At the r²SCAN+D3(BJ) level, a sheet of InSbTe3 (Pnma) (2 layers) shows a CBM depth below vacuum of 4.38 eV. According to rSCAN, the (100) surface of arsenopyrite-type RhP2 (P21/c) (15.8 Å film) has a CBM depth below vacuum of 5.28 eV.